DFT results

[r2SCAN molecular dynamics] surface obtained by adding 4.6 H atoms per nm² to bare Cu(111), recoil ejection of Cu from the surface, kick along the outward normal to the Cu atom, which has 9 Cu-Cu and 2 Cu-H bonds to the surface and lies 0.91 Å below the highest atom, 0.66 nm² cell at 0 K, one trajectory after a recoil of 5.359 eV: outward normal displacement of Cu at t = 13.99 fs = 0.56 Å, outward normal displacement of Cu at t = 27.19 fs = 1.07 Å, outward normal displacement of Cu at t = 40.39 fs = 1.54 Å, outward normal displacement of Cu at t = 55.79 fs = 2.04 Å, outward normal displacement of Cu at t = 73.39 fs = 2.52 Å, outward normal displacement of Cu at t = 97.59 fs = 3.02 Å